{"compound": "Ca₂TiO₄", "space_group": "P4₁22", "system": "under uniaxial strain of +1% in the [001] direction", "method": "PBEsol", "average electron effective mass [mₑ]": 1.32}
{"compound": "C₂H₈FN₄O₄P", "space_group": "Cc", "system": "under uniaxial strain of -0.8% in the [001] direction", "method": "r2SCAN+D3(BJ)", "remark": "doubtful", "average electron effective mass [mₑ]": 3.38}
{"compound": "ZrTiO₄ (zirconium titanate)", "space_group": "I4₁md", "system": "external pressure of 6 GPa", "method": "PBEsol", "average electron effective mass [mₑ]": 1.08}
{"compound": "Cd₅HgS₃Te₃", "space_group": "Cm", "method": "mTASK", "average electron effective mass [mₑ]": 0.15}
{"compound": "C₁₆H₄F₆P₂Se₂", "space_group": "P1̄", "method": "rVV10", "average electron effective mass [mₑ]": 3.63}
{"compound": "AuNCO", "space_group": "Cmcm", "method": "r2SCAN+rVV10", "average electron effective mass [mₑ]": 0.77}
{"compound": "CTe2", "space_group": "Pbcn", "system": "+1.6% biaxial strain in the (001) plane", "method": "r2SCAN+D3(BJ)", "remark": "doubtful", "average electron effective mass [mₑ]": 0.79}
{"compound": "Si₂H₇NS", "space_group": "Cc", "method": "TASK", "average electron effective mass [mₑ]": 0.75}